At the r²SCAN level, Cs<sub>2</sub>LiCr(CN)<sub>6</sub> in P2<sub>1</sub>/c shows a Neel temperature of 2.1 K, a mean-field ordering temperature of 3.2 K, a Curie–Weiss temperature of -6.2 K, a spin wave (SW) bandwidth W<sub>SW</sub> of 0.81 meV, a fastest spin-wave speed of 0.66 km s⁻¹ and a minimum spin-wave velocity of 0.27 km s⁻¹.
According to r2SCAN+U, Mn<sub>6</sub>O<sub>7</sub>F<sub>5</sub> in P1 has an energy above the hull (EAH) of 44 meV atom⁻¹ and a ρ of 4.56 g/cc.
According to r²SCAN, Sr3OS2 in P-3m1 has a bulk elastic modulus of 60 GPa.
At the r²SCAN level, La<sub>5</sub>RuSi<sub>2</sub> in Pbam shows a mean imaginary part of the interband dielectric function from 800 to 2500 nm of 30.
According to r2SCAN+U, CsNaPuF<sub>6</sub> in P-31c has a modulus of the Pu atomic spin moment with SO coupling of 3.36 μ_B and a total spin magnetic moment with spin-orbit coupling of 3.86 μB per formula unit.
According to r²SCAN, Y<sub>2</sub>Pd<sub>3</sub>AgSi<sub>4</sub> in P-4m2 has an interband ε<sub>2</sub> at 0.5 eV of 31, an interband ε<sub>2</sub> at 0.75 eV of 30, an interband ε<sub>2</sub> at 1 eV of 24, an interband ε<sub>2</sub> at 1.25 eV of 24, an interband ε<sub>2</sub> at 1.5 eV of 16 and an interband ε<sub>2</sub> at 2 eV of 13.
At the r²SCAN level, La<sub>2</sub>PdAg in P2<sub>1</sub>/m shows an average QTAIM charge of La of 1.35 e, an average QTAIM charge of Pd of -1.52 e and an average QTAIM charge of Ag of -1.18 e.
According to r2SCAN+rVV10 shifted to the HSE06 gap, C<sub>6</sub>H<sub>11</sub>BrO<sub>2</sub> in P2<sub>1</sub>/c has a zero-frequency electronic refractive index of 1.63, a high-frequency dielectric constant ε<sub>∞</sub> of 2.67, an index of refraction at 589 nm of 1.65, a birefringence in the long-wavelength limit of 0.125, a birefringence Δn at 589 nm of 0.133 and a ν<sub>d</sub> of 53.